| Crystal | Symmetry | Theory | me* [m₀] |
|---|---|---|---|
| Bi3Mn4O12(NO3) (bismuth manganese oxynitrate) | P312, trigonal | r2SCAN+U+rVV10 | 6.80 |